Simulation summary

r2SCAN+SOC run on (110) TaTcIrAl surface (F-43m), 13.1-Å-thick slab finished: work function = 4.69 eV